Simulation summary

compound  system  functional  remark  lower limit of log10 of the uptake rate on W(110) over that on SiO2 (150 °C)  lower limit of log10 of the uptake rate on W(110) over that on SiO2 (250 °C)  lower limit of log10 of the uptake rate on W(110) over that on SiO2 (350 °C)  upper limit of log10 of the uptake rate on W(110) over that on SiO2 (150 °C)  upper limit of log10 of the uptake rate on W(110) over that on SiO2 (250 °C)  upper limit of log10 of the uptake rate on W(110) over that on SiO2 (350 °C)
clean (110) surface of tungsten in comparison with amorphous SiO2 bearing 4.1 OH per square nanometer  initial uptake of RuO4 with no inhibitor, P_prec = 10 Pa  transition-state theory on r2SCAN+rVV10 (no better than guessing on published processes)  this method missed its lab check on sticking probabilities; first steps on ideal surfaces, not a film's selectivity; one patch of a glass that a learned potential made; the limits are for a further step that takes 1 s or no time; the slab has a lower form; this approach missed its lab check on selectivity; uptake on W(110) may be too high  11.3  10.0  9.1  23.4  22.0  21.1